DFT results

β-Si3N4, (0001) slab, 7.3-Å-thick slab; PET-OMat-S+D3(BJ) (machine-learned potential); surface energy: 3.12 J/m²; vs measured: Si3N4 (phase not stated): mean surface energy 1.8 J/m² (powder, clean, not oxidised)
Pt3Pd2 [No. 12], (100) slab, 12.0-Å-thick slab; PET-OMAD-S (machine-learned potential); surface energy: 1.72 J/m²
ordered Zr0.5Ti0.5Si [No. 31], (100) slab, 5.6-Å-thick slab; PET-MAD-S 1.6 (machine-learned potential); surface energy: 1.97 J/m²
marcasite FeTe2, (010) slab, 18.8-Å-thick slab; SevenNet-0 (machine-learned potential); surface energy: 0.57 J/m²
GaBSb2 [R3m], (11-20) surface, 6.0 Å film; PBEsol; surface energy: 0.48 J/m²
CsCl-type CoFe, (110) slab, 8.0-Å-thick slab; r2SCAN (remark: doubtful: it includes the strain energy of another functional's geometry); surface energy: 2.65 J/m²
AlAs, (110) slab, 16.2-Å-thick slab; PBE+D3(BJ); surface energy: 0.96 J/m²
A-type Sc2O3, (0001) slab, 5.5-Å-thick slab; PBE (remark: doubtful: it includes the strain energy of another functional's geometry); surface energy: 0.36 J/m²
ordered InAs0.75Sb0.25 [No. 156], (11-20) slab, 8.9-Å-thick slab; PET-OMat-S+D3(BJ) (machine-learned potential); surface energy: 0.54 J/m²
half-Heusler MgAgSb, (110) slab, 9.2-Å-thick slab; PBE+D3(BJ) (remark: doubtful: it includes the strain energy of another functional's geometry); surface energy: 0.96 J/m²
C38-type MnAlGe, (001) slab, 17.5-Å-thick slab; LDA (remark: doubtful: it includes the strain energy of another functional's geometry); surface energy: 1.67 J/m²
double perovskite Ba2ZnMoO6, (110) slab, 8.7-Å-thick slab; PBE; surface energy: 0.71 J/m²